| Crystal | Symmetry | Method | Total magnetic moment per atom [μB/atom] |
|---|---|---|---|
| Co7 Zr1 | Fm$\bar{3}$m | OFR2 | 1.21 |